## amorphous InGaZnO4 with 6.9 OH per nm², band of the Zn-O stretch of OH bonded to two Zn (one mode per cell) at the reacting site after the step O-AlCl2* + H2O → O-AlCl(OH)* + HCl (earlier: AlCl3 monomer binds at O-H and loses Cl as HCl), 1.2 nm² cell
rev-vdW-DF2 results
remark: not checked against measurements; one small patch, and a learned potential made the glass; the product may have lower forms; less sure, as it couples to atoms that were held
infrared intensity (per cell, field normal to the surface): 0.4 km/mol

## amorphous indium gallium zinc oxide with an atomic ratio of In:Ga:Zn = 3:1:1, In atom (with a share of the trapped electrons; neighbours O at 2.09, 2.10 and 2.11 Å; nearest metal In at 2.74 Å; 2.12 Å from the defect) at an O vacancy (charge 0; the missing O was bonded to 3 In and 1 Zn; nearest metals In at 1.8 Å, In at 2.1 Å, Zn at 2.4 Å, In at 2.4 Å and Ga at 2.9 Å)
r²SCAN results
remark: not checked against measurements; a learned potential made the glass; with the core hole its sign may differ
initial-state In 1s binding-energy shift (relative to its element's mean in the defect-free film): 0.52 eV
initial-state In 1s binding-energy shift (relative to the same atom without the defect): 0.30 eV

## amorphous Si4O5N2, reaction Si-N + HBr → Si-Br + H-N of one molecule with one Si-N bond, at one 1.62 Å bond picked for a low transition state, with the attacked Si bonded to 4 N, and the leaving N to 2 Si at an angle of 142° to the bond
r²SCAN+rVV10 results
remark: a learned potential made the glass; the highest of 2 saddles; the attacked bond doesn't fully break
calculated gap of the cell at Γ (at the transition state): 4.19 eV

## tungsten monocarbide (P6̄m2), Sn diffusion via vacancies, W-substitutional, in a pair with V_W, rich limits at Δμi = 0 or zero vacancy formation energy, whichever is reached first, without other compounds
r²SCAN results
remark: this method missed its lab check; diffusion in real samples may be far faster
activation energy of diffusion with equilibrium vacancies (W-rich): 9.77 eV
activation energy of diffusion with equilibrium vacancies (C-rich): 9.31 eV

## solid Fe(C10H12O)(CO)3 (C10H12O has SMILES CC(=O)C=CC1=CCCC=C1), molecular crystal, space group P21/c, 4 formula units per primitive cell
rev-vdW-DF2 results
density: 1.612 g/cm³
lattice constant along the unique axis: 5.734 Å
lowest optical phonon wavenumber at Γ: 25 cm-1

## the product complex of the gas-phase ligand exchange Rh(acac)(cod) + SiH(CH3)3 → RhH(cod) + Si(CH3)3(OC(CH3)(CHC(CH3)(O))), singlet; acac: acetylacetonate, cod: 1,5-cyclooctadiene
ωB97M-V//ωB97X-D3(BJ) results
remark: not checked against measurements
enthalpy at 298 K relative to the separated reactants: 16.8 kJ/mol

## the reaction Rh(hfac)* + O* → Rh* + CF3C(O)2CHC(CF3)O* on Rh(100), hfac: hexafluoroacetylacetonate
harmonic transition-state theory on optB88-vdW//rev-vdW-DF2 results
remark: the same calculation in rev-vdW-DF2 missed its lab check on barriers; a bond is so stretched that an adsorbate may be little more than its pieces; the saddle is only one stage's, and another may be higher; the barrier may be too low, as DFT didn't follow the whole path; the barrier may be far too high, as the path may not begin at the reactant's lowest pose; DFT didn't follow the whole path
log10 of the forward rate constant in s⁻¹ (200 °C, per site at unit coverages): -3.3
log10 of the forward rate constant in s⁻¹ (300 °C, per site at unit coverages): -0.6
log10 of the forward rate constant in s⁻¹ (400 °C, per site at unit coverages): 1.2

## NaCl-type GaN with magnesium substituting for 18.8% of the cations and charge-balancing vacancies at 6.25% of the nitrogen positions, cell and ions relaxed to zero stress, single Ga₃₉Mg₉N₄₅ SQS cell
r²SCAN+rVV10 results
remark: not checked against measurements
lattice constant a: 4.256 Å